At the rev-vdW-DF2 level, Ru(acac)2 adsorbed on Al/Ru-terminated RuAl(110) (acac: acetylacetonate) shows a longest Ru-O bond length within the adsorbate of 2.11 Å and a longest C-O bond length within the adsorbate of 1.41 Å.
According to rev-vdW-DF2, Ru(CO)5* on H-precovered Ru(0001), 10.1 H nm⁻² (periodic surface cell of 1.59 square nanometres) (remark: a ligand is bound by another atom than usual; an adsorbed state may be short-lived; it may split as it lands; the search may have missed a lower arrangement of the layer) has a longest Ru-O bond length within the adsorbate of 2.37 Å.